formula; symmetry; functional; result
magnetoplumbite-type PbAl12O19; -; r2SCAN shifted to the HSE06 gap; "refractive index perpendicular to the c axis at 589 nm 1.85; index of refraction along c at a wavelength of 589 nm 1.82"
eta2-CuAl; -; r²SCAN; "color coordinate L* 78; a* value -1; b* -7; C*ab 7"
Ca2AuGa5; Cmcm; r²SCAN; "absorptive part of the interband relative permittivity at 0.5 eV 50; absorptive part of the interband relative permittivity at 0.75 eV 53; absorptive part of the interband relative permittivity at 1 eV 53; absorptive part of the interband relative permittivity at 1.25 eV 34; absorptive part of the interband relative permittivity at 1.5 eV 32; absorptive part of the interband relative permittivity at 2 eV 26"
Mg2(BO3)F; R-3c; HSE; "calculated smallest direct gap 6.51 eV; calculated band gap including spin-orbit coupling 6.20 eV"
C22H12N2; P2_1/c; r2SCAN+rVV10; electron band mass 3.10 m₀
Ho5Re2O12; C2/m; r²SCAN; "C44 63.8 GPa; C55 86.9 GPa; C66 65.2 GPa; C15 1.7 GPa; C25 4.6 GPa; C35 -12.0 GPa"
aramayoite (Ag3BiSb2S6); -; r²SCAN; "∂Eg/∂p -75.7 meV/GPa; calculated hydrostatic deformation potential of the gap (dE_g/dlnV) 2.92 eV; calculated aV (lowest direct gap) 2.79 eV; bulk modulus under hydrostatic loading 38.6 GPa"
Cs2KGaAs2; Ibam; r2SCAN+rVV10; energy spacing of the two uppermost valence bands 0.06 eV